First-principles data

We ran HSE06 on the (101) facet of La$_4$YGa$_5$ [P4/mmm] (7.2 Å thick film) and found that its E$_{vac}$ − E$_F$ is 3.32 eV.

We ran PBEsol on TiCrN [P4/nmm] and found that its density of electronic states g(E) within roughly 0.4 eV on either side of the Fermi level is 0.552 states/eV per atom.

When the (100) facet of TaMo$_{10}$ [C2/m] (16.8 Å thick film) is calculated with r2SCAN, the average distance from each atom to its closest neighbor is 2.643 Å and the vertical distance between the film's topmost and bottommost nuclei is 15.98 Å.

We ran HISS on a (110) film of BaCaZn (about 11 Å thick, with La for the outermost Ba) and found that its calculated band gap E$_g$ is 0.00 eV.

When a Si dopant on an Al site ($\mathrm{Si_{Al}}$) in Ti$_4$Al$_3$ [Cmmm] (site fraction 1/12) is calculated with HSE06, the energy of substitution is -0.62 eV.

We ran HSE06 on the (100) facet of AuCu$_5$ [Cmmm] (9.2 Å thick film) and found that its calculated band gap E$_g$ is 0.00 eV.

When a neutral B interstitial defect ($\mathrm{B_{i}}$) in Ta$_5$NbMo$_6$ [Immm] (24-atom cell, chemical potentials of the pure elements) is calculated with rev-vdW-DF2 (remark: doubtful: it includes the strain energy of another functional's geometry), the formation enthalpy is 1.24 eV.

We ran r2SCAN on W2SO5 [P4mm] and found that its ΔH$_f$ is -1.92 eV/atom.

We ran SevenNet-0 (machine-learned potential) on YHfN$_2$ [R$\bar{3}$m] and found that its minimum optical phonon frequency ω$_{min}$ at the Γ point (imaginary modes negative) is 112.4 cm^-1.

We ran LDA on a thin (100)-oriented layer of Mg$_4$CuZn (approx. thickness 13 Å, Ca instead of the outermost Mg) and found that its density of electronic states g(E) within roughly 0.2 eV on either side of the Fermi level is 0.513 states/eV per atom.

When the (10-10) surface of Rh2Pd7 [P-31m] (12.3 Å film) is calculated with PBEsol, the E$_{surf}$ is 2.23 J m⁻².

We ran PBEsol on a neutral Ba-site vacancy ($\mathrm{V_{Ba}}$) (site 2 of 3) in Ba$_3$MgTaNbO$_9$ [P3m1] (30-atom cell, chemical potentials of the pure elements) and found that its formation enthalpy is 9.16 eV.

When Tl substituting for Al in ScFe4Ga4Al4 [I4/mmm] (6.25% Tl) is calculated with PBEsol, the density of electronic states g(E) within roughly 0.4 eV on either side of the Fermi level is 0.577 states/eV per atom, the spin polarization near the Fermi level is -26.63 %, the total spin magnetic moment of the cell is 21.1 Bohr magnetons and the maximum atom-resolved spin moment is 1.501 Bohr magnetons.

We ran r2SCAN+SOC on Pt substituting for Pd in ScPd2Zn3 [P6/mmm] (25% Pt) and found that its density of electronic states g(E) within roughly 0.4 eV on either side of the Fermi level is 0.509 states/eV per atom.

When the (001) facet of Co$_2$Ni [I4$_1$/amd] (15.5 Å thick film) is calculated with PBEsol, the E$_{surf}$ is 2.82 J m⁻².

When the (100) facet of Ti$_6$Ni$_2$N [C2/m] (15.1 Å thick film) is calculated with HISS (remark: doubtful: it includes the strain energy of another functional's geometry), the E$_{surf}$ is 2.58 J m⁻².

When SrZnAsF [P4/nmm] is calculated with HSE06, the cell volume per atom is 19.4 Å3/atom.

We ran PET-MAD-S 1.6 (machine-learned potential) on the (101) surface of TiRu5Si4 [P4/mmm] (11.5 Å film) and found that its E$_{surf}$ is 2.65 J m⁻².

When ZrTi6Si4 [R-3m] is calculated with LDA, the density of electronic states g(E) within roughly 0.4 eV on either side of the Fermi level is 1.002 states/eV per atom.

We ran PET-MAD-S 1.6 (machine-learned potential) on a neutral Ru vacancy in TiRuGe [Pnma] (24-atom cell, from the pure elements) and found that its formation enthalpy is 1.53 eV.

When Cd2ZnS2Te [Cm] is calculated with PBEsol, the transverse sound velocity v$_t$ of the polycrystalline aggregate is 1.937 km s⁻¹ and the θ$_D$ from elastic constants is 220.4 K.

When Ni$_5$Ge [Cmme] is calculated with BEEF-vdW, the density of electronic states g(E) within roughly 0.4 eV on either side of the Fermi level is 1.324 states/eV per atom, the spin polarization near the Fermi level is -18.75 % and the maximum atom-resolved spin moment is 0.257 Bohr magnetons.

When Hg$_3$TeSe$_2$ [Cmc2$_1$] is calculated with PET-OMAD-S (machine-learned potential), the θ$_D$ from elastic constants is 133.4 K.

When As substituting for Te (site 3 of 5) in Ge7S2Te5 [Cm] (1 in 15) is calculated with PBEsol (remark: doubtful: it relaxed to a cell whose proportions differ from the given one's by over 8%), the energy of substitution is 0.61 eV.